Computed values

hybrid DFT (HSE06) gives a (110)-oriented surface of Au5Ag4Zn4 (I4/m, No. 87) (7.1 Å thick) (remark: doubtful) a density of states within about 0.2 eV of the Fermi level of 0.234 states/eV per atom.
PET-MAD-S 1.6 (machine-learned potential) predicts that ZrNb2Ti3Ge2Si (Amm2, No. 38) has a bulk modulus of 141 GPa.
DFT (r2SCAN) gives Ca2NiSn2 (C2/m) a density of states within about 0.4 eV of the Fermi level of 0.505 states/eV per atom.
DFT (r2SCAN) predicts that a neutral Ga-site vacancy (VGa) (site 2 of 4) in Ga8Al3 (C2/m, No. 12) (44-atom host supercell) has a density of states within about 0.4 eV of the Fermi level of 0.358 states/eV per atom.
DFT (r2SCAN) predicts that Ti5Ir3 (P63/mcm, No. 193) has a density of states within about 0.4 eV of the Fermi level of 1.003 states/eV per atom.
SevenNet-l3i5 (machine-learned potential) predicts that CoCu2Al8 (C2/m) has a formation energy of -0.24 eV per atom.
hybrid DFT (HSE06) predicts that the neutral C interstitial (C_i) in ScRh4Ga3 (Pmmm, No. 47) (32-atom host supercell) has a density of states within about 0.4 eV of the Fermi level of 0.234 states/eV per atom.
DFT (r2SCAN) gives a (110)-oriented surface of TaAu2Cu (P4mm, No. 99) (8.1 Å thick) a surface energy of 1.67 J/m².
hybrid DFT (HSE06) predicts that a (100)-oriented surface of Sr2GaNbO6 (I4/m, No. 87) (5.5 Å thick) has an ionization energy of 5.94 eV.
DFT (r2SCAN) gives the (110) surface of MnFeCoPd (P4mm) (5.8 Å film) a magnetic moment of 2.34 μB per atom.
PET-OMat-S (machine-learned potential) predicts that a neutral Ga interstitial (Ga_i) in Ba2GaAsO (P-1, No. 2) (30-atom simulation cell, with respect to the elemental phases) has a formation energy of 1.45 eV.
DFT (r2SCAN) gives Y substituting for Hf in HfVMn4 (F-43m) (1 in 4) (remark: doubtful) a density of states within about 0.4 eV of the Fermi level of 0.868 states/eV per atom, a spin polarisation near the Fermi level of -1.42 %, a net spin moment of the cell of 25.05 μB and a largest spin moment on one atom of 2.870 μB.